Computed values

Calculations on monoclinic La<sub>4</sub>AsTe<sub>2</sub>Se [No. 10] with r²SCAN+rVV10 yield an occupied Se 4p band center relative to the Fermi level of -4.46 eV.
Calculations on C15 HfW<sub>2</sub> with r²SCAN yield a shear modulus of 103 GPa, a modulus of elasticity of 268 GPa, a lateral contraction ratio ν of 0.31, a ρ of 16.6 g/cm^3, a hydrostatic bulk modulus of 232 GPa and a universal anisotropic index of 0.08. As measured, it has a density of 16.8 g/cm³ (approximate).
With r²SCAN, we obtain for hexagonal TiAuIn [No. 194] an occupation n_3d per Ti atom of 3.0, an occupied Ti 3d band center relative to the Fermi level of -2.04 eV, an occupation n_5d per Au atom of 9.5, an occupied Au 5d band center relative to the Fermi level of -5.69 eV, an occupation n_5s per In atom of 1.2 and an occupied In 5s band center relative to the Fermi level of -6.58 eV.
With r²SCAN, we obtain for monoclinic Sc<sub>8</sub>Ag<sub>2</sub>Al [No. 12] a computed bandgap of 0.0 eV.
With r²SCAN, we obtain for Ag(BF4)F [C2/c] a bulk modulus B<sub>0</sub> of 27 GPa.
Calculations on tetragonal CaHfRh<sub>4</sub>Si<sub>4</sub> [No. 123] with r²SCAN yield an occupation n_5d per Hf atom of 2.9, an occupied Hf 5d band center relative to the Fermi level of -2.66 eV, an occupation n_4d per Rh atom of 8.4, an occupied Rh 4d band center relative to the Fermi level of -3.49 eV, an occupation n_3p per Si atom of 2.9 and an occupied Si 3p band center relative to the Fermi level of -4.13 eV.
With r²SCAN+rVV10, we obtain for Nb6SI9 [P-1] an effective hole mass 3° away from the [111] direction of 3.4 mₑ, a m* of holes at 21° from the a-axis of 5.9 mₑ and an effective hole mass 18° away from the [01−1] direction of 8.2 mₑ.
With r²SCAN+rVV10, we obtain for CoIn2Se4 [I-42m] an elastic stiffness constant C<sub>11</sub> of 53.5 GPa, an elastic stiffness constant C<sub>12</sub> of 30.3 GPa, an elastic stiffness constant C<sub>13</sub> of 30.7 GPa, an elastic stiffness constant C<sub>33</sub> of 50.8 GPa, an elastic stiffness constant C<sub>44</sub> of 27.7 GPa and an elastic stiffness constant C<sub>66</sub> of 28.9 GPa.